First-principles data

formula & symmetry & functional & B0 [GPa] \\
\hline
Al7PAs5Sb & R3m, No. 160 & GGA-PBEsol & 70 \\
Ta3NbN4 & Pmm2 & SevenNet-0 (machine-learned potential) & 332 \\
SrTlO6I & P312 & GGA-PBEsol & 81 \\
In4PNSb2 & Amm2, No. 38 & HSE & 59 \\